1. Hf3Ti4TaN8 (R-3m), neutral Ti vacancy (site 1 of 2), 32-atom cell, from the pure elements: HSE (remark: doubtful: it includes the strain energy of another functional's geometry) formation enthalpy 1.77 eV
2. Ba2TiRuO6 (I4/mmm), neutral Ti-on-Ba antisite, 30-atom cell, from the pure elements: r²SCAN formation enthalpy 1.69 eV
3. Au1 Bi5 Ca8 (I-4), neutral Ca-site vacancy (V<sub>Ca</sub>) (site 1 of 2), 28-atom cell, from the pure elements: r²SCAN (remark: doubtful: it includes the strain energy of another functional's geometry) formation enthalpy 2.81 eV
4. SrPd6Sb4 (P-6m2), neutral Pd vacancy (11-fold site), 33-atom cell, from the pure elements: r²SCAN formation enthalpy 0.99 eV
5. Al3 As4 Ga2 Sb1 (Imm2), neutral As-on-Al antisite (As<sub>Al</sub>) (site 1 of 3), 30-atom cell, from the pure elements: r2SCAN+SOC (remark: doubtful: it includes the strain energy of another functional's geometry) formation enthalpy 2.65 eV
6. Al1 Ge3 Sr2 Zn4 (P-4m2), neutral Sr-site vacancy (V<sub>Sr</sub>), 30-atom cell, from the pure elements: BEEF-vdW (remark: doubtful: it includes the strain energy of another functional's geometry) formation enthalpy 2.58 eV
7. manganese(II) fluoride (MnF<sub>2</sub>) (Pbcn), neutral F-site vacancy (V<sub>F</sub>), 24-atom cell, F-rich: LDA (remark: doubtful: it includes the strain energy of another functional's geometry) formation enthalpy 6.13 eV
8. Mo2 P7 Ta3 W2 (P3m1), neutral P-site vacancy (V<sub>P</sub>) (site 1 of 7), 42-atom cell, from the pure elements: HSE (remark: doubtful: it includes the strain energy of another functional's geometry) formation enthalpy 3.76 eV
9. Hf3ZrTiN5 (R3m), neutral N vacancy (site 2 of 5), 40-atom cell, from the pure elements: PET-OMat-S (machine-learned potential) formation enthalpy 3.54 eV
10. Y2SnN (R-3m), neutral N vacancy, 28-atom cell, from the pure elements: PET-OMat-S (machine-learned potential) formation enthalpy 4.35 eV
11. Al4 As3 Ga3 P4 (R3m), neutral Ga-site vacancy (V<sub>Ga</sub>) (site 3 of 3), 42-atom cell, from the pure elements: GGA-PBEsol (remark: doubtful) formation enthalpy 3.41 eV
12. Al1 Fe1 O4 (I4<sub>1</sub>md), neutral O-site vacancy (V<sub>O</sub>) (next to 2 Al and 1 Fe), 36-atom cell, from the pure elements: GGA-PBEsol (remark: not the ground state) formation enthalpy 1.51 eV
13. Al5 In1 P6 (C222), neutral P self-interstitial (P<sub>i</sub>), 24-atom cell, from the pure elements: PET-OMat-S (machine-learned potential) formation enthalpy 2.97 eV
14. Cd3 S7 Zn4 (Cm), neutral Cd-site vacancy (V<sub>Cd</sub>) (site 1 of 3), 28-atom cell, from the pure elements: GGA-PBEsol formation enthalpy 3.76 eV
15. Al2 As1 In2 Sb3 (P-4m2), neutral Sb-on-In antisite (Sb<sub>In</sub>), 32-atom cell, from the pure elements: GGA-PBEsol formation enthalpy 1.48 eV
16. C2 Nb4 P1 Zn1 (P-6m2), neutral Nb-on-Zn antisite (Nb<sub>Zn</sub>), 32-atom cell, from the pure elements: GGA-PBEsol formation enthalpy 1.10 eV
17. YRhZn4 (F-43m), neutral Rh vacancy, 24-atom cell, from the pure elements: PET-MAD-S 1.6 (machine-learned potential) formation enthalpy 2.62 eV
18. Hf6C5 (R-3m), neutral Hf vacancy (site 1 of 3), 33-atom cell, C-rich: PET-MAD-S 1.6 (machine-learned potential) formation enthalpy 1.95 eV
19. Cu1 S3 Sc1 Sn1 (P2<sub>1</sub>/m), neutral Cu self-interstitial (Cu<sub>i</sub>), 36-atom cell, from the pure elements: MACE-MPA-0 (machine-learned potential) formation enthalpy 0.18 eV
20. N2 Ti1 Zr1 (I4<sub>1</sub>/amd), neutral N-site vacancy (V<sub>N</sub>), 32-atom cell, from the pure elements: r2SCAN+SOC formation enthalpy 3.27 eV
21. TaIrCo4 (F-43m), neutral Ta vacancy, 24-atom cell, from the pure elements: r²SCAN formation enthalpy 3.91 eV
22. Cl2 F2 Tc1 (Cmmm), neutral Tc-site vacancy (V<sub>Tc</sub>), 30-atom cell, from the pure elements: r2SCAN+rVV10 formation enthalpy 6.40 eV
23. C6 Ca1 (P6<sub>3</sub>/mmc), neutral Ca-site vacancy (V<sub>Ca</sub>), 42-atom cell, Ca-rich: r²SCAN (remark: doubtful) formation enthalpy 0.79 eV
24. K2Zn3O4 (C2/c), neutral H interstitial, 36-atom cell, from the pure elements: MACE-MPA-0 (machine-learned potential) formation enthalpy 0.09 eV
25. Ba1 Li2 Mn1 O8 V2 (P-3), neutral vanadium-on-Li antisite, 42-atom cell, from the pure elements: HSE formation enthalpy 1.88 eV
26. Al1 Hf1 Pd14 (P4/mmm), neutral Pd-site vacancy (V<sub>Pd</sub>) (site 2 of 5), 32-atom cell, from the pure elements: r2SCAN+SOC formation enthalpy 1.15 eV
27. CaCu2P2 (P4/nmm), neutral Ca-on-Cu antisite (5-fold site), 30-atom cell, from the pure elements: vdW-DF (remark: doubtful: it includes the strain energy of another functional's geometry) formation enthalpy 1.47 eV
28. Hg4ZnSeTe4 (I-4), neutral Te interstitial, 30-atom cell, from the pure elements: HSE (remark: doubtful: it includes the strain energy of another functional's geometry) formation enthalpy 1.83 eV
29. Ge1 Hf4 Si1 (I422), neutral Hf-site vacancy (V<sub>Hf</sub>), 24-atom cell, from the pure elements: r²SCAN formation enthalpy 4.54 eV
30. Li1 Lu1 S2 (R-3m), neutral S-site vacancy (V<sub>S</sub>), 28-atom cell, from the pure elements: GGA-PBEsol formation enthalpy 4.66 eV
31. Li1 Mn1 Sb1 (P4/nmm), neutral Li-on-Mn antisite (Li<sub>Mn</sub>), 24-atom cell, from the pure elements: PET-OMat-S (machine-learned potential) formation enthalpy -1.52 eV
32. Cu2 Ge4 Nb1 V1 (P4mm), neutral interstitial H atom (H<sub>i</sub>), 32-atom cell, from the pure elements: vdW-DF-C09 (remark: doubtful: it includes the strain energy of another functional's geometry) formation enthalpy 0.54 eV